Simulation summary

r2SCAN predicts that the (001) facet of Ba3Sc2O5S in No. 123 (a half layer of S termination above Ba, from the bulk band edges) has an electron affinity of 1.92 eV.
r2SCAN gives the (001) surface of BaAg2SiS4 in I222 (ending in Ag over 2 S, from the bulk band edges) an electron affinity of 3.41 eV.